Calculated properties

## Co2Ni2InSb (space group No. 187)
SevenNet-0 (machine-learned potential) results
remark: not the ground state
volume per atom: 14.0 Å^3/atom

## Mg4RhCu (space group I422), (100) surface, 6.3 Å film
rMS-RPBEl results
remark: doubtful: it includes the strain energy of another functional's geometry
surface energy per unit area: 1.29 J m-2

## WPd4 (space group No. 87)
WC results
DOS near E_F (about ±0.2 eV): 0.750 states/eV per atom

## Mg3PtAu2 (space group P4/mmm), (110) surface, 6.7 Å film
r²SCAN results
work function Φ: 4.11 eV

## Ca5PdAu4, (110) film, about 8 Å thick, with Ag for the outermost Au
r²SCAN results
DOS near E_F (about ±0.2 eV): 0.588 states/eV per atom

## Mg2GeSe4(101) slab (space group No. 121), 15.7-Å-thick slab
HSE results
surface energy per unit area: 0.31 J m-2

## WMo2Cr(110) slab (space group No. 216), 8.7-Å-thick slab
r²SCAN results
remark: doubtful
work function Φ: 4.79 eV

## BaSiP2O8 (space group C2/m)
TPSSh results
calculated maximum bandgap in the neighbourhood of the Fermi energy: 6.949 eV
calculated ε(lowest unoccupied) − ε(highest occupied): 6.949 eV